* ferroelectric orthorhombic zirconia: DFT (PBE) calculated VBM–CBM gap 4.0 eV [expt.: ZrO2 (phase not stated): band gap 5.6 eV]
* CoNiSi₂, (010) thin film, about 12 Å thick (on the ordered crystal's own axes), with Ru for the outermost Co: DFT (PBEsol) work function 4.3 eV
* trigonal VMoS₂Se₂ (space group P3m1), neutral vanadium vacancy (Vac(V)), 24-atom cell, from the pure elements: SevenNet-l3i5 (machine-learned potential) (remark: doubtful: it includes the strain energy of another functional's geometry) formation energy 4.0 eV
* cuprite-type silver oxide(111) slab, 8.1 Å film: DFT (LDA) electron affinity (EA) 5.0 eV
* rhombohedral magnesium metagermanate (space group R32): DFT (PBE) (remark: doubtful) direction-averaged hole mass m_h (harmonic mean) 2.510 m0
* WMoSe4 (space group Pmmn), sheet, 2 layers: r2SCAN+D3(BJ) electron affinity (EA) 3.9 eV
* Si6C5Ge (space group Pmm2), neutral C-on-Si antisite (site 2 of 4), 48-atom cell: DFT (PBEsol) near-Fermi-level density of states (DOS, window half-width ≈ 0.4 eV) 0.074 states/eV per atom
* GaScIn2N4 (space group P1): DFT (PBE) average volume per atom 15 Å³/atom
* rock-salt lead telluride (space group Fm-3m), neutral Pb vacancy (V(Pb)), 32-atom cell: DFT (PBEsol) (remark: doubtful) total magnetic moment per cell 0.490 Bohr magnetons, largest local spin magnetic moment μ_spin 0.047 Bohr magnetons
* orthorhombic GaAlO₃(100) slab (space group Pmn2₁), 10.7 Å film: DFT (PBEsol) (remark: doubtful: the cells may differ in a second way, such as a distortion that only some of them made, so their differences needn't come from the stated change) surface energy 1.2 J m-2
* tetragonal Ca₃PbF₈ (space group P4/mmm), Bi substitutional on Pb (Bi(Pb)), 1 in 4: DFT (r2SCAN) (remark: doubtful) substitution energy 2.7 eV
* tetragonal ordered Ge₀.₅Si₀.₅O₂(100) slab (space group P-42₁m), 8.7 Å film: DFT (PBE) electron affinity (EA) 5.5 eV
* trigonal MgCdZnO₃ (space group P3m1): MACE-MPA-0 (machine-learned potential) shear modulus (VRH average) 58.44 GPa, Hill-averaged Young's modulus 154.7 GPa, C11 227.4 GPa, C12 105.6 GPa, C13 96.80 GPa, C33 259.8 GPa
* ordered In₀.₇₅Ga₀.₂₅S, two-dimensional crystal: RPBE (remark: doubtful: it includes the strain energy of another functional's geometry) ΔE_mix vs. isostructural 2D InS and 2D GaS 16.63 meV per atom
* Bi2Se3 (space group Pnma), (010) surface, 8.2 Å film: DFT (r2SCAN) (remark: doubtful: it includes the strain energy of another functional's geometry) surface energy 0.3 J m-2
* monoclinic Pt₃PdGe₂Si₂ (space group Pm), As substitutional on Si (As(Si)) (next to 1 Pd and 5 Pt), 25% As: SCAN near-Fermi-level density of states (DOS, window half-width ≈ 0.4 eV) 0.283 states/eV per atom
* monoclinic ordered Cs₀.₂₅Rb₀.₇₅AsO₂ (space group Pm): PBE+D3(BJ) average volume per atom 20 Å³/atom
* tetragonal YSc₃InN₅(110) slab (space group I4mm), 4.6 Å film: HSE06+D3(BJ) calculated minimum vertical band gap 1.856 eV
* 2H-SnS2 (space group P-3m1), sheet, 1 layer: PBE+D3(BJ) cleavage energy E_cl 0.3 J m-2
* tetragonal NiCuAl₂ (space group P4/mmm): DFT (PBE) near-Fermi-level density of states (DOS, window half-width ≈ 0.2 eV) 0.226 states/eV per atom, avg. Fermi velocity v_F 8.772 10⁵ m/s
* tetragonal Rb₂AgInBr₅Cl (space group I4mm): PET-MAD-S 1.6 (machine-learned potential) E_f -1.5 eV per atom
* trigonal GeSSe (space group P-3m1), In substitutional on Ge (In(Ge)) (next to 6 S), 1 in 8: WC (remark: doubtful) near-Fermi-level density of states (DOS, window half-width ≈ 0.4 eV) 0.289 states/eV per atom
* TiMoFe2 (space group P4/mmm): DFT (PBE) lowest ω_opt(Γ) (< 0 if imaginary) 148.2 cm⁻¹
* ZnCdAl4O8 (space group Amm2): SevenNet-0 (machine-learned potential) average volume per atom 9 Å³/atom